[r2SCAN] ThCr2Si2-type BaPd2As2, potassium at the barium position, sublattice concentration 1/5: substitution energy = 1.82 eV
[optB88-vdW] AlBN2, C substituting for N (next to 2 B) in a sheet, 1 in 16: ionization energy = 5.38 eV